vdW-DF-cx run on anti-K2NiF4-type Ca4As2O, +0.75% (100) biaxial strain finished: mean electron effective mass = 0.27 m_e
r2SCAN run on MgZrS2 (space group P6_3/mmc) finished: mean electron effective mass = 0.57 m_e
r2SCAN run on Cu4CdHgBr8 (space group Amm2) finished: mean electron effective mass = 0.24 m_e
MGGAC run on Mg2HfZrN4 (space group P2/m), -2% biaxial strain in the (001) plane finished: mean electron effective mass = 0.37 m_e